Task: estimate the PET-OMAD-S (machine-learned potential) result for In4Ga2P3As3 (Cm).
Answer: volume 24.9 Å³/atom

Task: estimate the PBEsol result for rock-salt strontium telluride (under biaxial strain of -0.8% in the (001) plane).
Answer: lowest optical phonon at the zone centre (negative if imaginary) 118.9 cm⁻¹

Task: estimate the HSE06@PBE result for phenacite-type germanium nitride.
Answer: computed smallest direct gap 3.631 eV

Q: What does PBE give for AlAg3 (Pm-3m)?
A: The density of states within about 0.2 eV of the Fermi level is 0.304 states/eV per atom and the mean Fermi velocity is 11.76 10⁵ m/s.